Relaxed structures from a DFT study of interstitial C in Al8SbAs7 (F-43m)

They can include metastable forms and reference structures, such as a clean host or a free molecule. Learned potentials proposed many of the starting structures, and made any amorphous part.

A periodic cell (Al32As28CSb4, charge -1, atomic moments summing to 0.5 μB), relaxed in r2SCAN with forces of up to 0.12 eV/Å left:
65
Lattice="0 11.485 0 -11.485 0 0 0 0 11.485" pbc="T T T"
Sb -5.739 5.75 0.001
As -0.008 5.694 0.046
As -8.587 8.596 0.043
As -2.827 8.674 0.115
Sb -0.076 11.411 0.112
Al -4.671 1.697 1.041
Al -10 1.462 1.505
Al -1.429 4.224 1.488
Al -7.347 4.339 1.473
Al -10.054 7.152 1.452
Al -4.22 7.216 1.514
Al -7.132 10.032 1.478
Al -1.537 10.018 1.83
As -5.871 3.001 2.817
As -3.528 0.99 2.933
As -0.038 2.741 2.94
As -2.843 5.698 2.896
As -8.642 5.782 2.923
As -11.41 8.548 2.934
As -5.608 8.67 2.913
As -8.598 11.452 2.887
C -2.361 10.969 3.327
Al -7.181 1.463 4.227
Al -3.854 9.999 4.213
Al -1.452 1.047 4.285
Al -9.991 4.168 4.258
Al -4.241 4.196 4.308
Al -7.075 7.174 4.318
Al -1.423 7.154 4.299
Al -9.99 9.99 4.362
As -5.674 5.682 5.733
Sb -5.592 11.446 5.657
As -8.574 2.819 5.75
As -2.762 2.773 5.752
Sb -11.438 5.659 5.806
As -2.783 8.509 5.83
As -8.532 8.57 5.77
As -11.389 11.404 5.83
Al -10.027 1.411 7.198
Al -4.207 1.485 7.237
Al -7.157 4.295 7.158
Al -4.287 7.134 7.191
Al -7.152 10.006 7.208
Al -1.364 9.981 7.23
Al -1.496 4.192 7.291
Al -9.949 7.205 7.259
As -5.744 2.855 8.597
As -8.586 5.707 8.635
As -2.825 5.781 8.635
As -5.7 8.601 8.615
As -8.621 11.449 8.598
As -2.839 11.442 8.617
As -11.458 2.834 8.653
As -11.439 8.561 8.684
Al -4.258 4.301 9.923
Al -7.234 1.427 9.987
Al -1.479 1.441 10.015
Al -7.223 7.246 9.99
Al -10.058 4.294 10.069
Al -1.426 7.19 10.148
Al -9.995 9.986 10.064
Al -4.262 10.02 10.066
As -2.872 2.938 11.378
As -5.847 11.43 11.353
As -8.63 2.853 11.48
